trigonal Te (space group P3121), interstitial Ar, with the pure elements as reservoirs by r2SCAN+rVV10 with HSE06 band edges (remark: an unsure finite-size correction; a lower state may be missing; not converged with the cell's size; not checked against measurements) -> midgap formation energy 2.45 eV, most stable charge state with the Fermi level at midgap 0.00 e
zinc-blende ZnS, Cl incorporated on the S sublattice (Cl_S), atoms exchanged with reservoirs of the pure elements by HSE06 (remark: not checked against measurements) -> midgap formation energy 0.20 eV, most stable charge state with the Fermi level at midgap 1 e, defect formation energy of the +1 charge state for E_F at the valence band edge -1.49 eV
2H-molybdenum(IV) selenide (space group P63/mmc), K interstitial (K_i), atoms exchanged with reservoirs of the pure elements by r2SCAN+rVV10 with HSE06 band edges (remark: a lower state may be missing; not converged with the cell's size; not checked against measurements) -> midgap formation energy 0.89 eV, most stable charge state with the Fermi level at midgap 1 e
ferroelectric lithium metatantalate, Co interstitial (Co_i), atoms exchanged with reservoirs of the pure elements by rev-vdW-DF2 with HSE06 band edges (remark: a lower state may be missing; not checked against measurements) -> midgap formation energy 0.60 eV, most stable charge state with the Fermi level at midgap 3 e
rhombohedral barium metatitanate, Fe incorporated on the Ti sublattice (Fe_Ti), atoms exchanged with reservoirs of the pure elements by HSE06 (remark: a hybrid suits this metal reservoir poorly; not checked against measurements) -> midgap formation energy 5.24 eV, most stable charge state with the Fermi level at midgap -1 e, defect formation energy of the +4 charge state for E_F at the valence band edge 4.39 eV, defect formation energy of the +2 charge state for E_F at the valence band edge 4.94 eV, defect formation energy of the +1 charge state for E_F at the valence band edge 5.56 eV, defect formation energy of the -1 charge state for E_F at the valence band edge 7.32 eV
Al4Sb3As (space group P-43m), P incorporated on the As sublattice (P_As), ordered alloy, elemental reference states for all atomic chemical potentials by r2SCAN+rVV10 with HSE06 band edges (remark: not checked against measurements) -> midgap formation energy -0.04 eV, most stable charge state with the Fermi level at midgap 0.00 e
gamma-InSe (space group R3m), interstitial Pd, with the pure elements as reservoirs by HSE06 (remark: a lower state may be missing; a hybrid suits this metal reservoir poorly; not checked against measurements) -> midgap formation energy -0.07 eV, most stable charge state with the Fermi level at midgap 0.00 e, defect formation energy of the +1 charge state for E_F at the valence band edge -0.18 eV, defect formation energy of the 0 charge state for E_F at the valence band edge -0.07 eV
GaAl3P4 (space group P-43m), Cd on Al's site, an ordered alloy, with the pure elements as reservoirs by rev-vdW-DF2 with HSE06 band edges (remark: not checked against measurements) -> midgap formation energy 1.76 eV, most stable charge state with the Fermi level at midgap -1 e
Ga7AlAs8 (space group F-43m), N on As's site, an ordered alloy, on the 16e site with 1 Al + 3 Ga neighbours at a mean 2.45 Å, with the pure elements as reservoirs by rev-vdW-DF2 with HSE06 band edges (remark: not checked against measurements) -> midgap formation energy 0.52 eV, most stable charge state with the Fermi level at midgap 0.00 e
lead zirconate titanate 50/50 (space group R3m), Rh incorporated on the Ti sublattice (Rh_Ti), atoms exchanged with reservoirs of the pure elements by HSE06 (remark: a hybrid suits this metal reservoir poorly; not checked against measurements) -> midgap formation energy 6.94 eV, most stable charge state with the Fermi level at midgap -1 e, defect formation energy of the +4 charge state for E_F at the valence band edge 6.49 eV, defect formation energy of the +1 charge state for E_F at the valence band edge 7.21 eV, defect formation energy of the 0 charge state for E_F at the valence band edge 7.91 eV, defect formation energy of the -1 charge state for E_F at the valence band edge 8.90 eV
normal spinel magnesium aluminium oxide, Be incorporated on the Mg sublattice (Be_Mg), atoms exchanged with reservoirs of the pure elements by rev-vdW-DF2 with HSE06 band edges (remark: not checked against measurements) -> midgap formation energy 0.42 eV, most stable charge state with the Fermi level at midgap 0.00 e
zinc-blende CdTe (space group F-43m), Si on Cd's site, with the pure elements as reservoirs by rev-vdW-DF2 with HSE06 band edges (remark: not checked against measurements) -> midgap formation energy 1.91 eV, most stable charge state with the Fermi level at midgap 2 e
CuAu-I GaAlAs2, Co interstitial (Co_i), ordered alloy, elemental reference states for all atomic chemical potentials by rev-vdW-DF2 with HSE06 band edges (remark: a lower state may be missing; not checked against measurements) -> midgap formation energy 2.12 eV, most stable charge state with the Fermi level at midgap 1 e
zinc-blende aluminum monophosphide (space group F-43m), Mn incorporated on the Al sublattice (Mn_Al), atoms exchanged with reservoirs of the pure elements by rev-vdW-DF2 with HSE06 band edges (remark: not checked against measurements) -> midgap formation energy 1.94 eV, most stable charge state with the Fermi level at midgap -1 e
PbZrO3 (space group Pbam), Er on Pb's site, on the 4h site with 8 O neighbours at a mean 2.73 Å, with the pure elements as reservoirs by r2SCAN with HSE06 band edges (remark: the guest's 4f shell is frozen; not checked against measurements) -> midgap formation energy -5.56 eV, most stable charge state with the Fermi level at midgap 1 e
MgZnO2 (space group Pmc21), N on O's site, an ordered alloy, on the 2a site with 2 Mg + 2 Zn neighbours at a mean 1.98 Å, with the pure elements as reservoirs by r2SCAN with HSE06 band edges (remark: not checked against measurements) -> midgap formation energy 5.31 eV, most stable charge state with the Fermi level at midgap 0.00 e
InAl3As4 (space group P-43m), Zr incorporated on the In sublattice (Zr_In), ordered alloy, elemental reference states for all atomic chemical potentials by rev-vdW-DF2 with HSE06 band edges (remark: not checked against measurements) -> midgap formation energy 0.34 eV, most stable charge state with the Fermi level at midgap 1 e
Ge4SeS3 (space group P-1), K incorporated on the Ge sublattice (K_Ge), ordered alloy, site 2i, nearest neighbors S ×3, mean distance 2.44 Å, μ set to pure-element values by HSE06 (remark: not checked against measurements) -> midgap formation energy -1.76 eV, most stable charge state with the Fermi level at midgap -1 e, defect formation energy of the -1 charge state for E_F at the valence band edge -0.94 eV
Aurivillius-phase strontium bismuth tantalum oxide (space group Cmc21), Pt incorporated on the Sr sublattice (Pt_Sr), atoms exchanged with reservoirs of the pure elements by r2SCAN with HSE06 band edges (remark: not checked against measurements) -> midgap formation energy 8.33 eV, most stable charge state with the Fermi level at midgap 0.00 e
alpha-GeSe (space group Pnma), Gd on Ge's site, with the pure elements as reservoirs by HSE06 (remark: the guest's 4f shell is frozen; not checked against measurements) -> midgap formation energy -3.77 eV, most stable charge state with the Fermi level at midgap 1 e, defect formation energy of the +1 charge state for E_F at the valence band edge -4.45 eV
zirconium(IV) silicate (space group I41/amd), Pt incorporated on the Si sublattice (Pt_Si), atoms exchanged with reservoirs of the pure elements by r2SCAN with HSE06 band edges (remark: not checked against measurements) -> midgap formation energy 11.02 eV, most stable charge state with the Fermi level at midgap -1 e
GaAlSb2 (space group P-4m2), N interstitial (N_i), ordered alloy, elemental reference states for all atomic chemical potentials by HSE06 (remark: a lower state may be missing; not checked against measurements) -> midgap formation energy 1.68 eV, most stable charge state with the Fermi level at midgap 0.00 e, defect formation energy of the 0 charge state for E_F at the valence band edge 1.68 eV, defect formation energy of the -1 charge state for E_F at the valence band edge 2.25 eV
inverse spinel dizinc stannate (space group P4122), Re incorporated on the Zn sublattice (Re_Zn), site 4a, first shell 6 × O at 2.13 Å on average, μ_i = μ_i(elemental) by rev-vdW-DF2 with HSE06 band edges (remark: not checked against measurements) -> midgap formation energy 0.40 eV, most stable charge state with the Fermi level at midgap 2 e
Al2SbAs (space group P-4m2), Rh on Al's site, an ordered alloy, with the pure elements as reservoirs by r2SCAN+rVV10 with HSE06 band edges (remark: not checked against measurements) -> midgap formation energy 1.71 eV, most stable charge state with the Fermi level at midgap 0.00 e
BiSbTe3 (space group P2/m), Cd on Sb's site, an ordered alloy, with the pure elements as reservoirs by rev-vdW-DF2 with HSE06 band edges (remark: an unsure finite-size correction; not checked against measurements) -> midgap formation energy -0.32 eV, most stable charge state with the Fermi level at midgap -1 e
tetragonal hafnium(IV) oxide, Co incorporated on the Hf sublattice (Co_Hf), atoms exchanged with reservoirs of the pure elements by HSE06 (remark: a hybrid suits this metal reservoir poorly; not checked against measurements) -> midgap formation energy 6.24 eV, most stable charge state with the Fermi level at midgap -2 e, defect formation energy of the +5 charge state for E_F at the valence band edge 1.15 eV, defect formation energy of the -1 charge state for E_F at the valence band edge 10.48 eV, defect formation energy of the -2 charge state for E_F at the valence band edge 12.58 eV, defect formation energy of the -4 charge state for E_F at the valence band edge 23.63 eV
InAlP2 (space group P-4m2), Ta interstitial (Ta_i), atoms exchanged with reservoirs of the pure elements by r2SCAN with HSE06 band edges (remark: a lower state may be missing; not checked against measurements) -> midgap formation energy 3.85 eV, most stable charge state with the Fermi level at midgap 1 e
galena (lead monosulfide), As incorporated on the S sublattice (As_S), atoms exchanged with reservoirs of the pure elements by HSE06 (remark: not checked against measurements) -> midgap formation energy 1.35 eV, most stable charge state with the Fermi level at midgap -1 e, defect formation energy of the -1 charge state for E_F at the valence band edge 1.76 eV
rhombohedral yttrium oxide fluoride, P incorporated on the F sublattice (P_F), under the most favourable growth conditions for the dopant, Δμ_P = -0.05 eV and Δμ_F = -4.93 eV relative to the elemental phases by r2SCAN with HSE06 band edges (remark: an unsure finite-size correction; not checked against measurements) -> midgap formation energy 4.74 eV
Si2CN4 (space group Aea2), Cr on C's site, with the pure elements as reservoirs by rev-vdW-DF2 with HSE06 band edges (remark: not converged with the cell's size; not checked against measurements) -> midgap formation energy 2.27 eV, most stable charge state with the Fermi level at midgap 0.00 e
bixbyite dysprosium sesquioxide, Co interstitial (Co_i), atoms exchanged with reservoirs of the pure elements by rev-vdW-DF2 with HSE06 band edges (remark: a lower state may be missing; the guest's 4f shell is frozen; not checked against measurements) -> midgap formation energy 2.50 eV, most stable charge state with the Fermi level at midgap 1 e
Mg3CdTe4 (space group P-43m), Ge incorporated on the Mg sublattice (Ge_Mg), ordered alloy, elemental reference states for all atomic chemical potentials by r2SCAN+rVV10 with HSE06 band edges (remark: not checked against measurements) -> midgap formation energy 2.88 eV, most stable charge state with the Fermi level at midgap 0.00 e